Simulation summary

a free-standing (101) film of 8 cation layers cut from polar orthorhombic (Pca21) ZrO2, polar axis c, with 4 H2O taken up on each face per 37 Å² cell; r2SCAN+rVV10 (remark: not checked against measurements; it may have no barrier to the lower form; only metastable); film-center polar displacement along the bulk polar direction divided by the bulk polar displacement: 48 %; in-plane polar displacement of cations relative to anions at the film centre (magnitude): 0.139 Å; polar cation shift u_⊥ w.r.t. anions (film center, toward the + face): 0.060 Å
freestanding (010)-oriented HfO2 thin film 6 cation layers thick, cut from the ferroelectric orthorhombic Pca2_1 phase, polar axis along c, 2 O replaced by NH on each surface per 26 Å² cell; r2SCAN+rVV10 (remark: not checked against measurements); film-center polar displacement along the bulk polar direction divided by the bulk polar displacement: 90 %; in-plane polar displacement of cations relative to anions at the film centre (magnitude): 0.258 Å; magnitude of the relative cation–anion displacement along the surface normal in the middle of the slab: 0.000 Å
freestanding (001)-oriented Hf0.5Zr0.5O2 thin film 6 cation layers thick, cut from the ferroelectric orthorhombic Pca2_1 phase, polar axis c, Hf and Zr in alternate planes, with 1 × (O replaced by N on the positive face and O replaced by F on the negative face) per 26 Å² cell; r2SCAN+rVV10 (remark: not checked against measurements); film-center polar displacement along the bulk polar direction divided by the bulk polar displacement: 109 %; in-plane polar displacement of cations relative to anions at the film centre (magnitude): 0.014 Å; polar cation shift u_⊥ w.r.t. anions (film center, toward the + face): 0.315 Å